HSE06-D3(BJ)//r²SCAN+rVV10 predicts that the reaction N-H* + SiH2(NEt2)2 → N-SiH2(NEt2)* + HNEt2 (first ligand exchange) on β-Si3N4(0001), surface coverage 6.0 NH2 nm⁻² and 6.0 NH nm⁻² (1.50 nm² cell) (remark: not checked against measurements) has an adsorption energy before reaction (negative if bound) of -0.72 eV, a reaction energy (from the separated reactants to the separated products) of -0.58 eV, a reaction energy (from the separated reactants to the separated products, at the best site found) of -0.62 eV, a reaction energy (from the separated reactants to the adsorbed products, before desorption) of -0.95 eV and a desorption energy of the gaseous product of 0.36 eV.
transition-state theory on optB88-vdW//r²SCAN+rVV10 predicts that H2O adsorbed on a full inhibitor layer of butanal (bound by butanal → C4H7O* + ½ H2; 4.0 per nm²) on clean tungsten (110) surface (1.48 nm² cell, gas at 10 Pa) (remark: r2SCAN+rVV10 missed its lab check on layers' densities and losses) has a log10 of the equilibrium fractional coverage by the intact molecule, ignoring reactions (250 °C) of -7.2.
transition-state theory on HSE06-D3(BJ)//r²SCAN+rVV10 gives the etch step (*Si)3SiF + NH3(g) → (*Si)3Si(NH2) + HF(g) (NH3 replacing F) on Si(111) surface with each topmost Si atom bonded to one F atom (1.15 nm² cell) (remark: r2SCAN+rVV10 missed its lab check on barriers; the products lie above the transition state) a log10 of the rate of crossing the barrier in s⁻¹ (from the gas at 1 Torr, per free site, 25 °C) of -1.7, a log10 of the rate of crossing the barrier in s⁻¹ (from the gas at 1 Torr, per free site, 250 °C) of -0.4, a log10 of the rate of crossing the barrier in s⁻¹ (from the gas at 1 Torr, per free site, 600 °C) of 0.4, a log10 of the rate constant of crossing the barrier in s⁻¹ (from the adsorbed state, 25 °C) of 5.4 and a log10 of the rate constant of crossing the barrier in s⁻¹ (from the adsorbed state, 250 °C) of 8.3.
LAK on r²SCAN geometries gives a Ga atom (bonded to 4 O; 3.15 Å from the defect) at interstitial H (charge -1; as a hydroxyl; nearest metals In at 2.6 Å, Ga at 2.8 Å, Ga at 2.8 Å, In at 2.9 Å and Ga at 3.0 Å) in amorphous oxide of In and Ga in the atomic ratio 3:1 (remark: such values missed their lab check; a learned potential made the glass; it may ionize in a larger cell; metals trap two of the electrons, and in HSE06 such forms are almost never as stable as charge +1) a quadrupole coupling C_Q of ⁷¹Ga of 22.8 MHz.
r²SCAN+rVV10 gives a free-standing (011) film of 8 cation layers cut from polar orthorhombic (Pca21) ZrO2 (polar axis c, with 2 H2O taken up on each face per 38 Å² cell) (remark: not checked against measurements; it may have no barrier to the lower form; only metastable) a change from the bulk in the spacing between cation layers 1 and 2 (counted from the polarization's positive face) of -15.8 %, a change from the bulk in the spacing between cation layers 2 and 3 (counted from the polarization's positive face) of 9.3 %, a change from the bulk in the spacing between cation layers 3 and 4 (counted from the polarization's positive face) of -2.5 %, a change from the bulk in the spacing between cation layers 4 and 5 (counted from the polarization's positive face) of 4.0 %, a change from the bulk in the spacing between cation layers 5 and 6 (counted from the polarization's positive face) of -3.7 % and a change from the bulk in the spacing between cation layers 6 and 7 (counted from the polarization's positive face) of 5.7 %.
r²SCAN + a Boltzmann size-effect model gives L12 TaRh3 (space group Pm-3m) ((111) top surface, current along [10-1], single crystal with fully diffuse surfaces) (remark: not checked against measurements; its bulk resistivity comes from a calculation that missed its lab check) a thin-film resistivity at 295 K (5 nm thick) of 18.3 μΩ cm, a thin-film resistivity at 295 K (10 nm thick) of 13.6 μΩ cm and a thin-film resistivity at 295 K (20 nm thick) of 11.0 μΩ cm.
optB88-vdW//rev-vdW-DF2 predicts that the decomposition AlFI2* → AlFI* + I* over Al-terminated γ-TiAl(110) (remark: the same calculation in rev-vdW-DF2 missed its lab check) has an activation barrier from the adsorbed reactant of 0.16 eV and an energy of the transition state relative to the gas-phase reactant of -2.19 eV.
r²SCAN with semicore states gives an O atom (bonded to 2 In and 1 Ga at 1.84 to 2.12 Å) in amorphous InGaZnO4 (a-InGaZnO4) (defect-free, quenched sample 2) (remark: such values missed their lab check; a learned potential made the glass) a quadrupole coupling C_Q of ¹⁷O of 5.23 MHz.